Simulation summary

We ran r²SCAN+D4, Reuss's bound at 300 K on Ga2 S2 Si1 (P-3m1) and found that its r2SCAN Reuss-averaged bulk modulus at 300 K is 27.1 GPa. We ran r²SCAN+rVV10, Reuss's bound at 300 K on Bi1 Ca1 Cl1 O2 (I4mm) and found that its r2SCAN Reuss-averaged bulk modulus at 300 K is 38.9 GPa. We ran r²SCAN+rVV10, Reuss's bound at 300 K on Cs2HgSnS4 (P21/c) and found that its r2SCAN Reuss-averaged bulk modulus at 300 K is 12.4 GPa. When Al2 N6 W3 (P6<sub>3</sub>/mcm) is calculated with r²SCAN, Reuss's bound at 300 K, the r2SCAN Reuss-averaged bulk modulus at 300 K is 290.1 GPa. When Ba1 Rh2 Sb2 (C2/c) is calculated with r²SCAN+rVV10, Reuss's bound at 300 K, the r2SCAN Reuss-averaged bulk modulus at 300 K is 53.8 GPa.